Simulation summary

According to DD-RSH-CAM, an Ar interstitial defect in 4H-SiC has a (+/2+) double donor level above the valence band of 1.58 eV, a (+/2+) double donor level below the conduction band of 1.78 eV, a (0/+) donor level above the valence band of 1.80 eV and a (0/+) donor level below the conduction band of 1.56 eV.
According to r2SCAN with HSE06 band edges, interstitial O in Mg2GeO4 (space group Pnma) (in the growth that favours it most) has a defect formation energy at mid-gap of 2.87 eV.
At the r²SCAN level, a randomly mixed alloy of PdSb0.5Te0.5 (space group P63/mmc, no. 194) shows a mixing enthalpy of 0.6 meV per atom, a mixing enthalpy interaction parameter of 0.005 eV per shared site, a crystallographic density D_x of 9.03 g/cm3 and an excess volume relative to Vegard's law of 0.3 %.
According to PBE0, a pair made of N incorporated on the O sublattice and an O monovacancy in hafnon (HfSiO4) (remark: the host may rearrange around N_O–v_O(+7); N_O–v_O(+7) may not be converged; N_O(+5) may not be converged; the host may rearrange around N_O(+5)) has an E_b (positive = bound) for N_O (q = +5) + V_O (q = +2) -> (N_O–V_O) (q = +7) of -2.11 eV.
At the HSE06 level, a randomly mixed alloy of MgMo0.5W0.5O4 (space group P2/c, no. 13) shows a calculated E_g (with SOC) of 4.19 eV, a calculated direct band gap of 4.21 eV and a calculated bowing parameter b of the energy gap of 0.91 eV.
At the r²SCAN level, the (211) facet of Y3Ni6Ga2 (space group Im-3m, no. 229) (half a plane of Ga termination above Y) shows a work function of 3.07 eV.
At the r2SCAN+rVV10 level, the (100) facet of K2MoOCl5 (space group Pnma, no. 62) (half a plane of O2Cl2 termination above Mo, 2 Cl, 2 K, Cl, 2 Cl, Cl, 2 K, 2 Cl, Mo and O2Cl2) shows a local moment on the molybdenum atoms nearest the surface of 0.38 μ_B.
At the r²SCAN level, a random alloy of In0.5Al1.5O3 (space group R-3c) shows an average In–O bond length of 2.14 Å and an average Al–O bond length of 1.95 Å.
According to r²SCAN, the (110) facet of TiMoN2 (space group P4/mmm, no. 123) (TiMoN2 termination above TiMoN2) has an azimuthally averaged tensile surface stress of 7.5 N/m.
According to r²SCAN, the (11-20) surface of ScTiSbO6 (space group P-31c) (ending in 2 O over O) has an azimuthally averaged tensile surface stress of 1.2 N/m.
At the r2SCAN+rVV10 with HSE06 band edges level, N incorporated on the Ge sublattice in Ga4GeSb2Te (space group I-42m, no. 121) shows a (0/+) donor level above the valence band of 0.72 eV and a (0/+) donor level below the conduction band of 0.19 eV.
At the r2SCAN with HSE06 band edges level, a Mg interstitial in K2MgH4 (space group I4/mmm, no. 139) (remark: further charges may be stable) shows a zero-phonon line (ZPL) for hole capture at q = +1 of 2.86 eV, a lattice relaxation energy for hole capture by the +1 charge state of 1.50 eV, a free-to-bound emission peak (radiative hole capture, initial q = +1) of 1.36 eV and an emission FWHM at 300 K for hole capture in charge state +1 of 0.84 eV.
At the HSE06 level, Tm incorporated on the Ag sublattice in Ag2Ga2TeS3 (space group C2, no. 5) (remark: further charges may be stable; 4f levels left out) shows a (0/2+) transition level above the valence band of 1.52 eV and a (0/2+) transition level below the conduction band of 0.39 eV.
At the r²SCAN level, the (001) facet of Ti2Co2Ir2GaAl (space group P-4m2, no. 115) (half a plane of TiGa termination above CoIr) shows a local moment on the cobalt atoms nearest the surface of 1.58 μ_B.
At the r2SCAN+rVV10 with HSE06 band edges level, Ba2TeSe2 (space group I4/mmm, no. 139) shows a Fermi-level limit for hole doping measured upward from the top of the valence band of -0.03 eV and an n-type doping limit below the CBM of 0.64 eV.
At the r²SCAN level, the (101) facet of β-Ca3Al2N4 (Al termination above N) shows a surface LUMO depth below the bulk conduction band minimum of 1.01 eV and an azimuthally averaged tensile surface stress of 1.0 N/m.
According to r2SCAN with HSE06 band edges, Cr on Cu's site in Cu2Ga2SeS3 (space group C2) has a no. of unpaired e⁻ (charge +1) of 4 and a no. of unpaired e⁻ (charge 0) of 5.
According to DD-RSH-CAM, Mg incorporated on the Na sublattice in Na2PtH6 (space group Fm-3m, no. 225) has a (−/+) transition level above the valence band of 5.45 eV and a (−/+) transition level below the conduction band of 0.61 eV.
According to HSE06, the (20-1) facet of Sr2Cu2S3 (space group C2/m, no. 12) (Cu termination above S, from the bulk band edges) has an ionization energy of 4.87 eV.
According to r2SCAN+rVV10 with HSE06 band edges, F incorporated on the Te sublattice in BiInTe2 (space group R3m, no. 160) (site 3a at 0 0 0.59) (remark: The perfect crystal gains by a distortion that a defect or a carrier set off in another calculation, so it is probably unstable at 0 K, and these numbers are for the undistorted form) has a (−/0) acceptor level above the valence band of 0.00 eV and a (−/0) acceptor level below the conduction band of 0.15 eV.
At the r²SCAN level, a pair made of Zr incorporated on the Hf sublattice and a F interstitial defect in baddeleyite-type HfO2 (remark: Zr_Hf–F_i(+1) can rearrange into a lower defect; the host may rearrange around Zr_Hf–F_i(0); Zr_Hf–F_i can rearrange into a lower defect) shows a (0/+) donor level above the valence band of -0.10 eV.
At the r2SCAN with HSE06 band edges level, a P monovacancy in CaAgP (space group P-62m, no. 189) (site 1a at 0 0 0, in the growth that favours it most) shows an energy of formation for net charge +2 with the electron chemical potential at the VBM of 2.05 eV, an energy of formation for net charge +1 with the electron chemical potential at the VBM of 1.20 eV and an energy of formation for net charge 0 with the electron chemical potential at the VBM of 1.34 eV.
At the r2SCAN with HSE06 band edges level, a H interstitial defect in Zr3SiO8 (space group I-42m, no. 121) (in the growth that favours it most) shows an energy of formation for net charge +1 with the electron chemical potential at the VBM of -1.70 eV and an energy of formation for net charge -1 with the electron chemical potential at the VBM of 6.56 eV.
At the r²SCAN level, the (210) facet of ordered Zr0.25Ti0.75N (space group Pm-3m, no. 221) (Ti2N2 termination above ZrTiN2 and, on the other side, ZrTiN2 termination above Ti2N2) shows an average surface formation energy of 2.12 J/m^2 and a mean direction-averaged surface stress (tensile positive) of 1.5 N/m.